formula & case & functional & remark & quadrupole coupling C_Q of ¹¹⁵In [MHz] \\
\hline
amorphous InGaZnO$_4$ cooled from the melt at 270 K/ps & In atom (bonded to 6 O at 2.03 to 2.39 Å), quenched, defect-free, sample ID 1 & r2SCAN with semicore states & such values missed their lab check, which had only other elements; a learned potential made the glass & -272 \\